Q: What does PBE+D3(BJ) give for the gold bismuth selenide AuBiSe2 (P3m1, trigonal)?
A: The volume is 29 Å³/atom.